1. amorphous In-Ga-Zn-O (In:Ga:Zn = 4:1:1), O atom (bonded to 2 In and 1 Ga; 3.88 Å from the defect) at an O vacancy (charge 0; the missing O was bonded to 1 In, 1 Ga and 2 Zn; nearest metals Ga at 1.6 Å, In at 1.7 Å, Zn at 2.4 Å, Zn at 2.5 Å and Zn at 3.5 Å): LAK on r2SCAN geometries (remark: such values missed their lab check; a learned potential made the glass) electric quadrupole coupling constant C_Q of the O-17 nucleus 4.57 MHz
2. V_O with 2 added H near the a-SiO2/a-InGaZnO4 interface, z = 0.8 Å into amorphous InGaZnO4, with z = 0 at interface 1: HSE06 hybrid DFT (remark: one site in one model; a lower structure may be missing; the passivant doesn't stay bonded at the defect; includes a wider rearrangement of the stack; an unsure charge correction; its depth differs with its charge; not checked against measurements) passivation energy gain relative to 2 free H atoms (positive = bound), for the Fermi level at EV in a-InGaZnO4 11.30 eV, binding energy against dissociation into 2 free H atoms (positive = bound), at EF = EV + Eg/2 of amorphous InGaZnO4 8.68 eV, −ΔE for the capture of 2 free H atoms, EF at the CBM of a-InGaZnO4 6.05 eV
3. Pca2_1 ZrO2 (111) slab in vacuum (3 cation layers), c as the polar axis, 4 O removed from each side per 46 Å² cell, 2 F added for every O removed: r2SCAN on r2SCAN+rVV10 geometries (remark: not checked against measurements; includes the effect of the field from its faces' net charge; it may have no barrier to the lower form; only metastable) area-normalized excess energy ΔE/2A (average of both faces, relative to the crystal and free HF and H2O at 0 K) -1.106 J m-2, formation energy relative to bulk monoclinic P21/c and gas-phase HF and H2O at 0 K -476.4 meV per cation, reaction energy relative to the bare film per O replaced by 2 F, consuming HF and releasing H2O (negative if favorable) -1.712 eV
4. ZrO2 in the antipolar Pbca structure with a cation-site Ge doping level of 6.25%, on a (001) polar-phase template at -3% epitaxial strain, in its own energetically favored orientation, one Zr30Ge2O64 quasirandom configuration: r2SCAN meta-GGA (remark: not checked against measurements) calculated bandgap (counting any defect levels) 3.78 eV
5. wurtzite GaN [P6_3mc, #186], iron interstitial, charge +2, spin 2, about Cs symmetry, nucleus: Ga with 4 N at 1.93 to 1.98 Å, 4.06 Å from the atom with the most spin, mean of 2 alike: HSE06 hybrid DFT (remark: the isotropic part lacks core polarization) ⁶⁹Ga isotropic hyperfine coupling 20.7 MHz, axial hyperfine coupling constant b of ⁶⁹Ga (with A∥ = a + 2b) 1.61 MHz
6. SOCl2 on Si(100)-(2×1) with each dimer atom capped by a single Cl, molecular adsorbate, areal density 0.85 nm⁻²: r2SCAN+rVV10 (remark: at best metastable, as a reacted form is lower in r2SCAN+rVV10) slab deformation energy 0.00 eV, adsorbate deformation energy 0.00 eV, interaction energy between the distorted adsorbate and distorted surface -0.30 eV, nonlocal dispersion contribution to the adsorption energy -0.19 eV, ZPE change on adsorption 0.01 eV, highest harmonic wavenumber of the adsorbate 1263 cm⁻¹
7. Ruddlesden-Popper Sr3Ti2O7 with 2 Al for Ti and 1 O vacancy in 2 formula units, lowest arrangement found, stress-free, space group Cmmm, the ideal Ruddlesden-Popper cell's axes a ≤ b: r2SCAN+rVV10 (remark: not checked against measurements) unit-cell edge length a 3.808 Å, lattice parameter b 3.808 Å, cell parameter along the c axis 20.317 Å, cell volume divided by the number of formula units 147.32 Å^3, mean octahedron–anion–octahedron bond angle 167.8 deg
8. perovskite phase of SrZrO3, (110)-oriented film under 0% biaxial strain, space group P-1, pseudocubic setting with a ≤ b: PBEsol on r2SCAN+rVV10 geometries (remark: this method missed its lab check) ε∞,aa 4.65, clamped-ion permittivity along the b axis 4.68, optical-frequency dielectric constant for E ∥ c 4.68
9. gas-phase DEA reaction SnClBr2 + e⁻ → SnClBr⁻ + Br: CCSD(T)//ωB97X-D3(BJ) (remark: not checked against measurements) thermochemical reaction threshold ΔE(0 K) -0.34 eV
10. bare W(110), HfI4 adsorbed on a full inhibitor layer of butanethiol (bound by BuSH → C4H9* + S* + ½ H2; 2.7 per nm²), 1.48 nm² cell: transition-state theory on rev-vdW-DF2//r2SCAN+rVV10 (remark: not checked against measurements; with estimated vibrations) Arrhenius activation energy for molecular desorption (250 °C) 0.52 eV, log10 of the molecular desorption rate constant in s⁻¹ at 150 °C 11.7, log10 of the molecular desorption rate constant in s⁻¹ at 250 °C 12.9
11. a-Si3N4 surface bearing 4.3 NH2 groups and 4.3 NH groups per nm², HfCl4 adsorbed on a full inhibitor layer of butanoic acid (bound by nPrCOOH + NH2* → C4H7O2* + NH3; 4.3 per nm²), A = 1.16 nm² per cell: r2SCAN+rVV10 (remark: not checked against measurements; one patch of a glass that a learned potential made; the slab has a lower form) molecular adsorption energy, E(surface + molecule) − E(surface) − E(molecule) -1.20 eV
12. the gas-phase dissociative ionization e⁻ + Ti(C5Me5)(OMe)3 → Ti(OMe)3 + C5Me5⁺ + 2 e⁻: r2SCAN-D4//ωB97X-D3(BJ) (remark: not checked against measurements) thermochemical reaction threshold ΔE(0 K) 9.57 eV
13. amorphous InGaZnO4, O atom (bonded to 2 In and 1 Zn; 3.59 Å from the defect) at an O vacancy holding one H (charge +1; as H on metal; the missing O was bonded to 1 In, 1 Ga and 1 Zn; nearest metals In at 1.9 Å, Ga at 2.3 Å, Zn at 2.4 Å, In at 2.8 Å and In at 3.4 Å): LAK on r2SCAN geometries (remark: such values missed their lab check; a learned potential made the glass) electric quadrupole coupling constant C_Q of the O-17 nucleus 4.55 MHz
14. interstitial oxygen in amorphous indium gallium oxide (In:Ga = 1:5), site where the 0 charge state forms a peroxide anion, each O coordinated to two Ga, at 1.97 and 2.01 Å for one O and 1.92 and 2.02 Å for the other: HSE06 hybrid DFT (remark: a learned potential made the glass; not checked against measurements, and a related check on crystals missed; one site in one model) (0/−2) thermodynamic transition level above the valence band edge 1.76 eV
15. aqueous-phase [Ru(C2H8N2)(H2O)4]3+, octahedral, doublet, ligand bound by 2 amine N; ligand, in any protonation state: ethylenediamine: B3LYP-D4/C-PCM with no outer waters max. harmonic vib. freq. 3791 cm⁻¹
16. GaCl2(OH) → GaCl(OH) + Cl (gas phase): PBE0-D3(BJ)//ωB97X-D3(BJ) (remark: not checked against measurements) BDE(0 K) 4.13 eV